First-principles data

## stannous selenide, ultrathin sheet
DFT (PBE) results
electron affinity: 3.42 eV

## Ta3Ge5 (Pmmm)
DFT (PBE) results
density of states within about 0.2 eV of the Fermi level: 0.479 states/eV per atom

## GeScSbSe4, sheet
DFT-LDA results
remark: doubtful
electron affinity: 5.40 eV

## C4Hf3Zr (P4/mmm)
DFT (PBEsol) results
lowest optical phonon at the zone centre (negative if imaginary): 112.1 cm⁻¹

## Co4InSc4Zn3 (Amm2)
DFT (PBE) results
computed gap between filled and empty bands at the mesh's k-points, which can be wider than the band gap (0 if under 0.1 eV): 0.00 eV

## O6PdSr2W (Fm-3m)
PET-OMat-S (machine-learned potential) results
lowest optical phonon at the zone centre (negative if imaginary): -182.8 cm⁻¹

## zirconium(I) chloride (F-43m)
PBE+D3(BJ) results
density: 4.494 g/cm³
mean distance to the nearest neighbour: 2.477 Å
lattice constant a: 5.721 Å
shortest distance from Zr to another atom: 2.477 Å

## Gd2O8SiW (I-4), P = 8 GPa
DFT (PBEsol) results
lattice constant a: 5.013 Å
lattice constant c: 10.81 Å
density: 7.998 g/cm³
mean distance to the nearest neighbour: 1.821 Å
shortest distance from Gd to its first shell of neighbours: 2.267 Å
longest distance from Gd to its first shell of neighbours: 2.413 Å